{"formula": "K4CrAgP2", "sg": "Pmma", "xc": "r²SCAN+rVV10", "net magnetization [μ_B/atom]": 0.0}
{"formula": "Cs2LiAlF6", "sg": "R-3m", "xc": "DFT (PBEsol)", "net magnetization [μ_B/atom]": 0.0}
{"formula": "InCs3H6", "sg": "C2/m, #12", "xc": "r2SCAN meta-GGA", "net magnetization [μ_B/atom]": 0.0}
{"formula": "BeSiO3", "sg": "P4122, #91", "xc": "r2SCAN meta-GGA", "net magnetization [μ_B/atom]": 0.0}
{"formula": "MoTeS", "sg": "F-43m, #216", "xc": "r²SCAN+D4", "remark": "the magnetic order is undecided", "net magnetization [μ_B/atom]": 0.1}
{"formula": "CoCrO4 (cobalt chromate)", "sg": "I-4, #82", "xc": "r²SCAN+U", "net magnetization [μ_B/atom]": 0.0}
{"formula": "GaRh2", "sg": "Pnma, #62", "xc": "DFT (PBE)", "net magnetization [μ_B/atom]": 0.0}
{"formula": "Rh2MnTi", "sg": "Fm-3m, #225", "xc": "DFT (PBE)", "net magnetization [μ_B/atom]": 1.2}
{"formula": "CrCa2O3", "sg": "Immm, #71", "xc": "HSE06 hybrid DFT", "net magnetization [μ_B/atom]": 0.0}
{"formula": "TmScS2", "sg": "P-3m1", "xc": "DFT (PBE)", "remark": "4f moments left out", "net magnetization [μ_B/atom]": 0.0}
{"formula": "Ga3NiY3Si2", "sg": "P-62m, #189", "xc": "r2SCAN meta-GGA", "net magnetization [μ_B/atom]": 0.0}
{"formula": "KAuO2 (potassium aurate)", "sg": "C2/m, #12", "xc": "r²SCAN+rVV10", "net magnetization [μ_B/atom]": 0.0}
{"formula": "MgTiF6 (magnesium hexafluorotitanate)", "sg": "R-3, #148", "xc": "r²SCAN+U", "net magnetization [μ_B/atom]": 0.0}
{"formula": "Sn4PtIrEu2", "sg": "Amm2, #38", "xc": "r2SCAN meta-GGA", "net magnetization [μ_B/atom]": 0.0}
{"formula": "Gd2NI3", "sg": "C2/m, #12", "xc": "r²SCAN+rVV10", "net magnetization [μ_B/atom]": 0.0}
{"formula": "Mo3P (trimolybdenum phosphide)", "sg": "I-42m, #121", "xc": "DFT (PBE)", "net magnetization [μ_B/atom]": 0.0}